Simulation summary

* Tm2O3 [Ia-3], U: 5, valence: 3: r²SCAN+U, with Tm³⁺ and U = 5 eV energy position of the topmost occupied 4f state from r²SCAN+U -1.7 eV, energy position of the first unoccupied 4f state from r²SCAN+U 4.6 eV
* SmHgW2O8 [P-1], U: 5, valence: 3: r²SCAN+U, with Sm³⁺ and U = 5 eV energy position of the topmost occupied 4f state from r²SCAN+U -3.1 eV, energy position of the first unoccupied 4f state from r²SCAN+U 2.9 eV